Na2NiO2 (space group P-3m1), neutral Na-on-Ni antisite, 35-atom cell
functional: GGA-PBEsol
remark: doubtful: the moment doesn't fit the electron count, so bands are partly filled on this k-mesh
total spin magnetic moment of the cell: 6.514 μB
maximum spin magnetic moment on a single atom: 0.794 μB